Crystal, Symmetry, Case, Theory, Reductive stability limit versus potassium metal [V], Gravimetric potassium storage capacity in the initial reduction step [mAh/g], Anodic limit vs. K [V], Specific capacity for potassium removal in the first oxidation step [mAh/g]
potassium hypomanganate, I-42m, metal: K, r²SCAN+U, 0.66, 113, 2.82, 170
KCuF5, P21, metal: K, r²SCAN, 6.64, 47, 6.67, 136